{"formula": "orthorhombic TiZr3", "sg": "Pmm2, No. 25", "xc": "r²SCAN", "mean atomic volume [Å^3/atom]": 22}
{"formula": "Zr8SnGe3", "sg": "I4mm", "xc": "PET-OMat-S (machine-learned potential)", "formation enthalpy [eV/atom]": -0.6}
{"formula": "costibite CoSbS", "sg": "Pmn21", "xc": "PBEsol", "formation enthalpy [eV/atom]": -0.5}
{"formula": "Mg2Ga", "sg": "P-62m", "case": "on the lattice of Mg2Si", "xc": "HSE06", "theoretical band gap [eV]": 0.0}
{"formula": "monoclinic Br2CdClK", "sg": "P2_1/m, No. 11", "case": "in the RbCdClBr2 lattice", "xc": "r²SCAN", "average distance from each atom to its closest neighbor [Å]": 2.763, "K-site bond length averaged over the 8 nearest neighbours [Å]": 3.493}
{"formula": "monoclinic BiKO2", "sg": "C2/c, No. 15", "case": "(010) biaxial strain, ε = +3%", "xc": "r²SCAN", "static relative permittivity": 17}
{"formula": "tetragonal InP4SnTlZn", "sg": "I-4, No. 82", "xc": "HSE12s", "theoretical band gap [eV]": 1.2}
{"formula": "trigonal SSe7Sn4", "sg": "P3m1, No. 156", "xc": "rVV10", "remark": "doubtful: the gap is so narrow that the bands may be inverted", "electron effective mass [m_0]": 0.26}
{"formula": "monoclinic C2Ti3Zr", "sg": "Pm, No. 6", "xc": "N12", "mean atomic volume [Å^3/atom]": 14}
{"formula": "tetragonal GeRu2Si7W2", "sg": "P4mm, No. 99", "xc": "PBEsol", "mean atomic volume [Å^3/atom]": 13}
{"formula": "trigonal Cd3Hg3S4Se2", "sg": "P3m1, No. 156", "xc": "r²SCAN", "mass per unit volume [g/cm^3]": 6.314, "average distance from each atom to its closest neighbor [Å]": 2.584, "length of lattice vector a [Å]": 4.237, "lattice parameter c [Å]": 20.72, "Hg-site bond length averaged over the 4 nearest neighbours [Å]": 2.618}
{"formula": "tetragonal AsBaCs", "sg": "P4/nmm, No. 129", "xc": "HLE16", "remark": "doubtful", "hole effective mass (harmonic mean over directions) [m_0]": 2.252}